DFT results

| Compound | Space group | Theory | Result |
|---|---|---|---|
| HoBiTe$_3$(11$\bar{2}$0) surface | R3m, #160 | r2SCAN+rVV10 | surface energy 0.71 J/m2 |
| Sr7Bi16TiO48 | C2/m | HSE06 hybrid DFT | volume 15.4 Å³/atom |